MEAM (force field) predicts that Ti3Ni3Al2 (No. 6) (under uniaxial strain of +1% in the [001] direction) has an E(ε) − E(0) of 0.775 meV per atom and a uniaxial stress σ (positive in tension) of 1.766 GPa.
HSE06@PBE predicts that a two-dimensional structure of CaH2O2 has an ionisation energy of 6.36 eV.